Computed values

RhAlCl6, Ni substituting for Rh in a sheet, 1 in 4; DFT-HSE06; electron affinity χ 7.71 eV
UB2O6 (C2), sheet, 2 layers; r2SCAN+D3(BJ); electron affinity χ 5.44 eV
(010)-oriented Hf1 Mg2 O4 surface (C2/m), 8.2 Å film; DFT-PBEsol; electron affinity χ 2.67 eV
(11-20)-oriented B1 In1 P2 surface (P3m1), 7.2 Å film; r2SCAN+SOC; electron affinity χ 4.09 eV
indium sulphide (In2S3) (Fddd), (010) slab, 10.7 Å film; r2SCAN+D3(BJ)-ATM; electron affinity χ 4.80 eV
(100)-oriented Al2 Ga3 In1 N6 surface (C2), 9.6 Å film; DFT-r2SCAN; electron affinity χ 4.01 eV
rhombohedral bismuth(III) telluride, two-dimensional crystal, 1 layer; r2SCAN+rVV10; electron affinity χ 4.34 eV [expt.: Bi2Te3 (R-3m): electron affinity 5.2 eV]
Al2 Mg2 Se5 (P-3m1), two-dimensional crystal, 1 layer; mTASK; electron affinity χ 1.81 eV
(010)-oriented C1 N1 S1 Tl1 surface (Pbcm), 13.3 Å film; DFT-r2SCAN; electron affinity χ 3.47 eV
Hg1 Se2 Te1 (C2/m), two-dimensional crystal, 5 layers; HSE06+D3; electron affinity χ 4.32 eV
Pb4SSe3 (P21/m), (100) surface, 8.6 Å film; WC; electron affinity χ 3.52 eV
B4P2AsSb (R3m), (11-20) surface, 8.4 Å film; DFT-HSE06; electron affinity χ 4.53 eV
wurtzite CdTe (P63mc), (10-10) surface, 11.9 Å film; DFT (LDA); electron affinity χ 4.27 eV [expt.: CdTe (zinc blende, F-43m): electron affinity 4.28 eV (300 K)]
Br6 Re1 Tl2 (C2/m), two-dimensional crystal, 1 layer; r2SCAN+rVV10 (remark: not the ground state); electron affinity χ 4.61 eV
BaSrPBr (R3m), (11-20) surface, 9.0 Å film; PBEsol+D3(BJ); electron affinity χ 2.11 eV
(100)-oriented As2 Ca2 Cd1 surface (Cmc2_1), 8.6 Å film; DFT-PBEsol; electron affinity χ 3.48 eV